First-principles data

## SiO2(101) (α-cristobalite, single SiOH: 4.9 nm⁻²), Al atom (in C12H31AlN3; bonded to 3 N, and to O of the surface) of reacted Al(NEt2)3 (turned into C12H31AlN3 (with H from the slab, on O)), 0.61 nm⁻² coverage
PBEsol ΔSCF on r2SCAN+rVV10 geometries results
remark: its lab check passed, but had no case like this; its calibration, in a metal, may not carry over; other products may be lower
Al 2p3/2 XPS binding energy referred to the vacuum level of the surface before adsorption and calibrated to a single measured peak: 78.95 eV

## clean a-Al2O3 slab, surface Al atom (bonded to 3 O, and to C of the adsorbate; 0.2 Å below the adsorbate-free surface's top heavy atom) beside reacted AlMe2Cl (split into C2H6Al (on Al and O) and Cl (on Al)), 0.90 nm⁻² coverage
HSE06 ΔSCF on r2SCAN+rVV10 geometries results
remark: its lab check passed, but had no case like this; one small patch, and a learned potential made the glass; its calibration, in a metal, may not carry over; other products may be lower
Al 2p3/2 XPS binding energy referred to the vacuum level of the surface before adsorption and calibrated to a single measured peak: 80.30 eV

## bare RuAl(110), surface Al atom (bonded to 6 Ru and 2 Al, and to Nb of the adsorbate; 0.3 Å below the adsorbate-free surface's top heavy atom) beside intact adsorbed NbCl5, coverage 1.00 per nm²
r2SCAN ΔSCF on r2SCAN+rVV10 geometries results
remark: its lab check passed, but had no case like this; its calibration, in a metal, may not carry over; at best metastable, as a reacted form is lower
Al 2p3/2 BE (vs. E_F, one-point calibration to experiment): 71.35 eV

## bare (-111) surface of monoclinic ZrO2, Al atom (in AlCl2; bonded to 2 Cl, and to 2 O of the surface) of reacted AlCl3 (split into AlCl2 (on O and Zr) and Cl (on Zr)), 0.75 nm⁻² coverage
HSE06 ΔSCF on r2SCAN+rVV10 geometries results
remark: its lab check passed, but had no case like this; its calibration, in a metal, may not carry over; other products may be lower
Al 2p3/2 XPS binding energy referred to the vacuum level of the surface before adsorption and calibrated to a single measured peak: 79.42 eV

## bare, unpassivated (110) NiAl, surface Al atom (bonded to 6 Ni and 4 Al, and to N of the adsorbate; 0.1 Å above the adsorbate-free surface's top heavy atom) beside intact adsorbed NO, 1.08 nm⁻² coverage
RPBE ΔSCF on r2SCAN+rVV10 geometries results
remark: its lab check passed, but had no case like this; its calibration, in a metal, may not carry over
Al 2p3/2 BE (vs. E_F, one-point calibration to experiment): 72.96 eV

## TiN(111) with a complete O monolayer at the would-be N positions and 1/3 ML of H bound to O, Al atom (bonded to 3 C, and to O of the surface) of intact adsorbed AlMe3, 1.08 nm⁻² coverage
r2SCAN ΔSCF on r2SCAN+rVV10 geometries results
remark: its lab check passed, but had no case like this; an idealized termination; its calibration, in a metal, may not carry over
Al 2p3/2 BE (vs. E_F, one-point calibration to experiment): 72.70 eV

## bare (-111) surface of monoclinic HfO2, Al atom (bonded to 2 C and Cl, and to O of the surface) of intact adsorbed AlMe2Cl, 0.76 nm⁻² coverage
HSE06 ΔSCF on r2SCAN+rVV10 geometries results
remark: its lab check passed, but had no case like this; its calibration, in a metal, may not carry over
Al 2p3/2 XPS binding energy referred to the vacuum level of the surface before adsorption and calibrated to a single measured peak: 78.41 eV

## clean a-InGaZnO4 slab, Al atom (bonded to 3 C, and to O of the surface) of intact adsorbed AlEt3, 0.86 nm⁻² coverage
HSE06 ΔSCF on r2SCAN+rVV10 geometries results
remark: its lab check passed, but had no case like this; one small patch, and a learned potential made the glass; its calibration, in a metal, may not carry over; at best metastable, as a reacted form is lower
Al 2p3/2 XPS binding energy referred to the vacuum level of the surface before adsorption and calibrated to a single measured peak: 78.69 eV